baddeleyite-type hafnium oxide, Rh atom occupying a Hf lattice site (RhHf), net spin 1 μB at charge -2 and 0 μB at charge -3, in a metastable form at charge -3
functional: HSE06
remark: a lower electronic state was found; one vibration describes it poorly; the host also self-traps holes; such values missed their lab check
photoluminescence linewidth at 0 K for recombination of a valence-band hole with the defect in charge state -3: 0.48 eV